Simulation summary

[r²SCAN+rVV10 shifted to the HSE06 gap] F2 O1 Si1 [Pbcm, orthorhombic]: onset of direct absorption at 1 per μm = 9.68 eV, calculated onset above band gap = 1.11 eV, onset of direct absorption at 10 per μm = 10.55 eV, direct absorption at 589 nm = 0.00 per μm, efficiency of an ideal solar cell 0.5 μm thick by direct absorption = 0.0 %
[r²SCAN+rVV10] KCeSe2 [R-3m]: electron density of states mass = 21 m_e, effective density of conduction states at 300 K = 2.5e+21 per cm³, distance to the next conduction band of its spin = 0.00 eV, distance to the conduction bottom of the other spin = 0.20 eV, hole mass = 46 m_e, hole density of states mass = 23 m_e
[r²SCAN+U shifted to the HSE06 gap] Fe3 Ni1 O24 P6 Sn2 [R3, rhombohedral]: calculated onset above band gap = 0.03 eV, onset of direct absorption at 10 per μm = 1.12 eV, direct absorption at 589 nm = 0.00 per μm, efficiency of an ideal solar cell 0.5 μm thick by direct absorption = 5.3 %
[r²SCAN] Al3 O7 Sr1 Tb1 [Cmm2, orthorhombic]: mean Bader charge (Sr) = 1.65 e, mean Bader charge (Tb) = 2.26 e, mean Bader charge (Al) = 2.55 e, mean Bader charge (O) = -1.65 e
[r²SCAN] RbHf2(PO4)3 [R-3c]: field gradient Vzz (Rb) = -6.72 ×10²¹ V/m², field gradient's asymmetry (Rb) = 0.00, quadrupole coupling size (Rb) = 21.7 MHz, highest NQR line (Rb) = 10.8 MHz, field gradient Vzz (Hf) = -5.69 ×10²¹ V/m², field gradient's asymmetry (Hf) = 0.00
[r²SCAN with spin–orbit coupling] Ge2 La6 Ru1 S14 [P3, trigonal]: valence spin splitting = 9 meV, valence spin splitting coefficient α = 0.07 eV Å, conduction spin splitting = 0.00 meV
[r²SCAN] Sc2 Sn1 Zn1 [P4/mmm, tetragonal]: interband ε2 (3 eV) = 15, interband ε2 (5 eV) = 11
[r²SCAN] Sc6CuSb2 [P-62m]: permittivity at 633 nm (ε1) = 1.1, permittivity at 633 nm (ε2) = 12
[r²SCAN+rVV10] Cr1 Cs2 Cu1 Se4 [Fddd, orthorhombic]: site moments (Cu) = -0.13 μB, site moments (Cr) = 1.53 μB, site moments (Se) = -0.08 μB
[r²SCAN] Hf1 Mo2 [P63/mmc, hexagonal]: reflectance (450 nm) = 61 %, reflectance (550 nm) = 64 %, reflectance (633 nm) = 66 %, reflectance (650 nm) = 66 %
[r²SCAN] As1 Ca1 O5 Sb1 [P212121, orthorhombic]: energy of formation = -1.9 eV/atom
[r²SCAN shifted to the HSE06 gap] Al5O6(BO3) [Cmc21]: refractive index at long wavelengths = 1.58, electronic permittivity = 2.49, refractive index at 589 nm = 1.59, birefringence at long wavelengths = 0.014, birefringence at 589 nm = 0.014, Abbe number = 82